First-principles data

Task: estimate the HSE06 result for the H interstitial neighboring As on the Ge site in tetragonal GeO2 (charge +1, spin 1/2, about C1 symmetry, nucleus: Ge with 6 O at 1.85 to 1.91 Å, 3.41 Å from the atom with the most spin) (remark: this charge is never the stable one).
Answer: C_Q(⁷³Ge) 17.2 MHz, η_Q 0.54, integrated spin magnetization in the atom's Voronoi volume 0.006 electrons, s-orbital spin population in the atom's PAW sphere 0.004 electrons, p-orbital spin population in the atom's PAW sphere 0.002 electrons and atomic d spin population ρ_d (PAW sphere) 0.001 electrons